Simulation summary

compound; symmetry; system; theory; result
SrCaLa2Ag2Se6; Pm; in the unit cell of SrCaLa2Ag2Te6; AM05; calculated smallest direct gap 1.471 eV
cesium silver cadmium sulfide (CsAgCdS2); I-4m2; -; RS-DDH; "onset of strong absorption (10 per μm) 3.443 eV; reflectance at 589 nm 16.52 %; refractive index at 589 nm 2.369; extinction coefficient at 589 nm 0.001; refractive index at 193 nm 2.416; extinction coefficient at 193 nm 1.107"